Q: What does r2SCAN give for cyclohexasulfur (S) (at 0.5 GPa)?
A: The calculated band gap is 2.4 eV.
As measured, S (Fddd) at ambient pressure has a band gap of 2.6 eV (300 K).

Q: What does LDA+SOC give for AuPt₃Ce₄ in Pmm2 (on the lattice of La4Pt3Au)?
A: The calculated band gap is 0.0 eV.